Within r²SCAN+rVV10, a surface Ni atom (bonded to 6 Al and 4 Ni, and to Ti of the adsorbate; 0.1 Å below the adsorbate-free surface's top heavy atom) beside intact adsorbed TiI4 on clean (110)-oriented NiAl surface (areal coverage of 1.08 per square nanometer) (remark: at best metastable, as a reacted form is lower) is found to have a d_min(Ni–Al) of 2.43 angstrom, a longest Ni–Al bond length of 2.51 angstrom, a length of the shortest nickel–nickel bond of 2.81 angstrom, a d_max(Ni–Ni) of 2.83 angstrom and a Ni(surface)-Ti(adsorbate) bond distance of 2.26 angstrom.